clean tungsten (110) surface, reaction [C4H10Si]H* + Hf(NMe2)4 → [C4H10Si]Hf(NMe2)3* + HNMe2 (Hf(NMe2)4 = tetrakis(dimethylamido)hafnium) at a full inhibitor layer of butylsilane (bound by SiH3(nBu) → SiC4H11* + ½ H2; 4.7 per nm²), lateral cell area 1.48 nm², under 10 Pa of gas / transition-state theory on r2SCAN+rVV10 (remark: not checked against measurements; from a constrained structure, not a true saddle; with estimated vibrations) / log10 of the prefactor of the reaction from the adsorbed state in s⁻¹ at 250 °C: 8.5 / log10 of the rate constant from the adsorbed state in s⁻¹ at 250 °C: -37.8
bare TiN(100), reaction [C4H7O]* + MoO2Cl2 → Cl* + [C4H7O]MoO2Cl* at a full inhibitor layer of butanal (bound by butanal → C4H7O* + ½ H2; 5.6 per nm²), 1.78 nm² cell, gas at 10 Pa / transition-state theory on r2SCAN+rVV10 (remark: not checked against measurements; from a constrained structure, not a true saddle; the top may be a constrained point on the way into the layer; with estimated vibrations) / log10 of the prefactor of the reaction from the adsorbed state in s⁻¹ at 400 °C: 10.9 / log10 of the rate constant from the adsorbed state in s⁻¹ at 400 °C: 3.4 / log10 of the back-reaction rate constant in s⁻¹ at 400 °C: -2.7 / log10 of the reaction probability per surface collision at 400 °C: -9.7
amorphous SiO₂ with 4.1×10¹⁴ OH/cm², reaction O-[C3H9Si]* + LaCp3 → O-La(C5H5)2* + [C3H9Si]C5H5 (LaCp3 = tris(cyclopentadienyl)lanthanum) at a full inhibitor layer of (dimethylamino)trimethylsilane (bound by SiMe3(NMe2) + H* → SiC3H9* + C2H7N; 2.8 per nm²), lateral cell area 1.45 nm², under 10 Pa of gas / transition-state theory on r2SCAN+rVV10 (remark: not checked against measurements; a higher saddle may lie on the way; from a constrained structure, not a true saddle; one patch of a glass that a learned potential made; the slab has a lower form; the true top may be higher; with estimated vibrations) / log10 of the prefactor of the reaction from the adsorbed state in s⁻¹ at 250 °C: 12.1 / log10 of the rate constant from the adsorbed state in s⁻¹ at 250 °C: -11.3 / log10 of the back-reaction rate constant in s⁻¹ at 250 °C: 4.3 / log10 of the reaction probability per surface collision at 250 °C: -21.6
amorphous Si₃N₄ with 4.3×10¹⁴ cm⁻² NH₂ and 4.3×10¹⁴ cm⁻² NH, reaction Ir(MeCp)(chd) → Ir(MeCp)* + chd (Ir(MeCp)(chd) = (1,3-cyclohexadiene)(methylcyclopentadienyl)iridium), lateral cell area 1.16 nm², under 10 Pa of gas / transition-state theory on r2SCAN+rVV10 (remark: this method missed its lab check on sticking probabilities; a higher saddle may lie on the way; a lower path may exist; its edge-sharing tetrahedra may be unusually reactive; one patch of a glass that a learned potential made; the saddle covers only part of the step; the slab has a lower form; with estimated vibrations) / log10 of the prefactor of the reaction from the adsorbed state in s⁻¹ at 250 °C: 12.0 / log10 of the rate constant from the adsorbed state in s⁻¹ at 250 °C: -18.0
clean ruthenium (0001) surface, reaction Hf(MeCp)2Me2 → Hf(MeCp)Me2* + MeCp* (Hf(MeCp)2Me2 = dimethylbis(methylcyclopentadienyl)hafnium) at a full inhibitor layer of aniline (bound by aniline → C6H6N* + ½ H2; 1.9 per nm²), lateral cell area 1.57 nm², under 10 Pa of gas / transition-state theory on r2SCAN+rVV10 (remark: not checked against measurements; from a constrained structure, not a true saddle; other bonds change too; with estimated vibrations) / log10 of the prefactor of the reaction from the adsorbed state in s⁻¹ at 250 °C: 11.8 / log10 of the rate constant from the adsorbed state in s⁻¹ at 250 °C: 1.1
clean copper (111) surface, reaction Hf(NMe2)4 → Hf(NMe2)3* + NMe2* (Hf(NMe2)4 = tetrakis(dimethylamido)hafnium) at a full inhibitor layer of isopropanol (bound by iPrOH → C3H7O* + ½ H2; 3.4 per nm²), less one molecule per cell,, lateral cell area 1.48 nm², under 10 Pa of gas / transition-state theory on r2SCAN+rVV10 (remark: not checked against measurements; an unconfirmed saddle; the inhibitors move aside, over an unknown barrier; with estimated vibrations) / log10 of the prefactor of the reaction from the adsorbed state in s⁻¹ at 250 °C: 9.9 / log10 of the rate constant from the adsorbed state in s⁻¹ at 250 °C: -1.5
amorphous Ta2O5 with 4.7 OH per nm², carrying the product of O-H* + Mo(C6H6)2 → O-Mo(C6H6)(C6H6·H)*, reaction Mo(C6H6)(C6H6·H)* + H2 → MoH(C6H6)* + C6H6·H2, 1.27 nm² cell, gas at 10 Pa / transition-state theory on r2SCAN+rVV10 (remark: not checked against measurements; a barrierless path may exist; a higher saddle may lie on the way; a lower path may exist; an unconfirmed saddle; one patch of a glass that a learned potential made; the slab has a lower form; with estimated vibrations) / log10 of the prefactor of the reaction from the adsorbed state in s⁻¹ at 250 °C: 11.5
amorphous HfO2 with 6.7 F per nm², reaction Ru(tmm)(CO)3 → Ru(tmm)(CO)2* + CO (Ru(tmm)(CO)3 = tricarbonyl(trimethylenemethane)ruthenium) at a full inhibitor layer of butanethiol (bound by BuSH + F* → C4H9S* + HF; 4.2 per nm²), 1.19 nm² cell, gas at 10 Pa / transition-state theory on r2SCAN+rVV10 (remark: not checked against measurements; a higher saddle may lie on the way; a surface atom is drawn up, over an unknown barrier; an unconfirmed saddle; one patch of a glass that a learned potential made; the slab has a lower form; with estimated vibrations) / log10 of the prefactor of the reaction from the adsorbed state in s⁻¹ at 250 °C: 12.7 / log10 of the rate constant from the adsorbed state in s⁻¹ at 250 °C: -17.7
bare Mo(110), reaction Si(OH)(OtBu)3 → Si(OtBu)3* + OH* (Si(OH)(OtBu)3 = tris(tert-butoxy)(hydroxy)silane) at a full inhibitor layer of aniline (bound by aniline → C6H6N* + ½ H2; 2.6 per nm²), 1.54 nm² cell, gas at 10 Pa / transition-state theory on r2SCAN+rVV10 (remark: not checked against measurements; an unconfirmed saddle; the inhibitors move aside, over an unknown barrier; with estimated vibrations) / log10 of the prefactor of the reaction from the adsorbed state in s⁻¹ at 250 °C: 12.2 / log10 of the rate constant from the adsorbed state in s⁻¹ at 250 °C: -18.5
amorphous MoO₃ slab with a surface OH density of 4.1 per nm², modeling the native oxide on molybdenum, reaction Mo(MeCp)(CO)2(NO) → Mo(CO)2(NO)* + MeCp* (Mo(MeCp)(CO)2(NO) = dicarbonyl(methylcyclopentadienyl)(nitrosyl)molybdenum), lateral cell area 1.46 nm², under 10 Pa of gas / transition-state theory on r2SCAN+rVV10 (remark: this method missed its lab check on sticking probabilities; a lower path may exist; a structure isn't fully relaxed; one patch of a glass that a learned potential made; the saddle may be that of another motion; with estimated vibrations) / log10 of the prefactor of the reaction from the adsorbed state in s⁻¹ at 250 °C: 12.0 / log10 of the rate constant from the adsorbed state in s⁻¹ at 250 °C: -10.0
clean a-Al₂O₃ surface, reaction Ru(EtCp)2 → Ru(EtCp)* + EtCp* (Ru(EtCp)2 = bis(ethylcyclopentadienyl)ruthenium) at a full inhibitor layer of aniline (bound by aniline → C6H6N* + H*; 2.7 per nm²), less one molecule per cell,, lateral cell area 1.11 nm², under 10 Pa of gas / transition-state theory on r2SCAN+rVV10 (remark: not checked against measurements; an unconfirmed saddle; crowded by its periodic images; one patch of a glass that a learned potential made; with estimated vibrations) / log10 of the prefactor of the reaction from the adsorbed state in s⁻¹ at 250 °C: 13.6 / log10 of the rate constant from the adsorbed state in s⁻¹ at 250 °C: -26.9